compound; system; functional; remark; result
W segregant at the Ta-terminated Rh(111)/WC-type TaN(0001) coincidence interface; area per solute 1.00 nm², supercell with 16:13 surface cells, rotation angle 13.9°, in-plane strains in TaN of 1.5% and 1.5%; r²SCAN; "not checked against measurements; an idealized interface, with no sites tried inside the TaN; the host has moments that may be an artifact; the conductor would break within itself first"; fracture-surface segregation energy of a solute from a substitutional site in bulk Rh to the TaN fracture surface, negative if bound 2.67 eV
Cu at the coincidence-site interface formed by Rh(111) and wurtzite-type AlN(000-1) with N termination; area per solute 0.75 nm², supercell with 4:3 surface cells, rotation angle 30°, in-plane strains in AlN of -0.1% and -0.1%; r²SCAN; "not checked against measurements; an idealized interface, with no sites tried inside the AlN; includes a transfer of charge that parted faces wouldn't have"; fracture-surface segregation energy of a solute from a substitutional site in bulk Rh to the AlN fracture surface, negative if bound -0.42 eV
Zr segregated at the Σ5 (210)[001] symmetric tilt grain boundary in fcc Rh; solute concentration at the boundary of 1 atom/0.81 nm²; r²SCAN; "not checked against measurements; the host has moments that may be an artifact"; E(solute at its most stable site on either fracture surface) − E(solute on a substitutional site in bulk Rh) -0.48 eV